| Crystal | Symmetry | System | Functional | Remark | Result | lab value |
|---|---|---|---|---|---|---|
| MoCrAl | I4mm, no. 107 | (110) slab, 10.8 Å thick | GGA-PBEsol | doubtful | γ_surf 2.41 J m-2 | - |
| ZrTi2N3 | I4/mmm, no. 139 | (110) slab, 4.4 Å thick | GGA-PBEsol | - | γ_surf 1.51 J m-2 | - |
| La4MnFe3Si4 | I-42m, no. 121 | - | PET-OMat-S (machine-learned potential) | - | bulk modulus 65 GPa | - |
| C49 TiSi2 | Cmcm | (001) surface, 3.6 Å film | GGA-PBEsol | - | vacuum work function 4.39 eV | TiSi2 (Fddd): work function 4 eV (approximate mid-value of reported values) |